- WNdBaNaO$_{6}$ (F$\bar{4}$3m): r²SCAN volume per atom 15.3 Å3/atom
- chalcopyrite zinc silicon arsenide, antisite silicon on the zinc sublattice (Si$_{\mathrm{Zn}}$): the study of a defect (r2SCAN, against HSE06's band edges) mid-gap defect formation energy in the most favourable chemical-potential limit 1.66 eV
- BiK$_{3}$As$_{6}$Se$_{12}$ (P$\bar{3}$): r²SCAN formation energy from the elements -0.51 eV per atom
- CuAuGa2O4 (P-6m2): HSE06 calculated band-gap energy 1.49 eV
- SnAg$_{2}$SeS$_{2}$ (Cmc2$_{1}$), (1 0 0)-oriented surface: r2SCAN+rVV10 surface formation energy 0.31 J/m²
- Ga$_{3}$CuCa$_{4}$ (Pmm2): r2SCANh net magnetization 0.00 μB per atom
- Ti$_{2}$MnO$_{4}$ (I4$_{1}$/a): r2SCAN+U+rVV10 calculated direct gap E$_{g}$^dir 0.84 eV
- nickel tellurite (Pnma): r2SCAN+U shear modulus 66 GPa, Young's modulus 166 GPa
- SnZrTe$_{4}$ (Cmc2$_{1}$): HSE06 calculated direct gap E$_{g}$^dir 0.70 eV, calculated electronic band gap E$_{g}$ with SOC included 0.50 eV
- CeCoSi (P4/nmm): r²SCAN majority-minus-minority spin polarisation of the current -34 %, smallest principal plasma frequency 2.28 eV, maximum plasma frequency over all directions 3.29 eV, resistivity–MFP product 17.2 10⁻¹⁶ Ω m², resistivity–mean free path product along the most favorable axis 14.2 10⁻¹⁶ Ω m², resistivity–mean free path product along the least favorable axis 29.8 10⁻¹⁶ Ω m²
- Ti$_{2}$NF$_{2}$ MXene: r²SCAN net magnetization 0.00 μB per atom
- PtSrSi$_{2}$ (Cmcm): r2SCAN+rVV10 incompressibility 102 GPa
- Zr4IrCu (I422): r²SCAN shear modulus 28 GPa, Young's modulus 79 GPa
- Ba2DySbO6 (Fm-3m): r²SCAN incompressibility 147 GPa
- Ga$_{2}$GeTe (I$\bar{4}$2d): the study of doping limits (r2SCAN, against HSE06's band edges) p-type doping limit above the VBM -0.16 eV, depth of the n-type pinning level below the bottom of the conduction band 0.28 eV
- ZrBiO$_{3}$F (P$\bar{1}$): r2SCAN+rVV10 shear modulus 40 GPa, Young's modulus 100 GPa
- Al$_{2}$AuTh (Cmcm): r²SCAN ρ 9.64 g/cc, E$_{hull}$ (compound itself excluded from the hull) 141 meV per atom, cohesion energy 4.70 eV per atom, DOS(E$_{F}$) 0.65 per eV per atom
- Cu$_{2}$SeCl (I$\bar{4}$2d): r²SCAN volume per atom 20.1 Å3/atom
- Ruddlesden-Popper strontium orthotitanate (I4/mmm): r²SCAN elongation ratio of the Wulff shape 1, flatness of the Wulff construction 1.25, Wulff area fraction of the main facet family 38 %, average surface energy of the equilibrium crystal shape 0.96 J/m², energy of formation of a 5 nm nanocrystal -3.235 eV per atom, sphericity of the Wulff shape 0.88
- TlAgTe (Pnma), (001) surface: r2SCAN+rVV10 (remark: perhaps lowered by a distortion) surface formation energy 0.46 J/m²
- CaLaAuSi3 (Fmmm), neutral Au vacancy: r²SCAN total magnetic moment change ΔM upon vacancy formation 0.00 Bohr magnetons
- In$_{8}$Mg$_{15}$CaP$_{8}$N$_{32}$ (P1): r2SCANh formation energy from the elements -0.87 eV per atom
- Al$_{31}$FeO$_{48}$ (R3): r²SCAN shear modulus 160 GPa, Young's modulus 398 GPa
- Ta$_{2}$AgTe$_{4}$ (Pm): r²SCAN incompressibility 54 GPa
- Al$_{5}$Ni$_{2}$Hf (I4/mmm), (1 1 4)-oriented surface, slab: large: RPBE oxygen adsorption energy calculated with the RPBE functional -1.89 eV
- Ga$_{2}$ErSm$_{2}$ (P4/mbm): r²SCAN formation energy from the elements -0.62 eV per atom
- V$_{8}$CuCa$_{7}$O$_{16}$ (C2/m): r2SCAN+U shear modulus 80 GPa, Young's modulus 204 GPa
- InV$_{2}$N (P6$_{3}$/mmc): r²SCAN ρ 7.03 g/cc, E$_{hull}$ (compound itself excluded from the hull) 89 meV per atom, cohesion energy 4.86 eV per atom, DOS(E$_{F}$) 0.25 per eV per atom
- SnHgAg$_{2}$TeS$_{3}$ (Cm), interstitial fluorine (F$_{\mathrm{i}}$): the study of a defect (r2SCAN+rVV10, against HSE06's band edges) mid-gap defect formation energy in the most favourable chemical-potential limit 0.73 eV, interstitial formation energy at mid-gap (elemental reference) -2.41 eV
- Zn2SnO4 (P4122): HSEsol net magnetization 0.00 μB per atom
- SnMg$_{8}$Ge$_{7}$As$_{12}$P$_{4}$ (P1): r2SCANh calculated band-gap energy 1.91 eV
- hexagonal magnesium boron nitride: PBEsol calculated band-gap energy 1.31 eV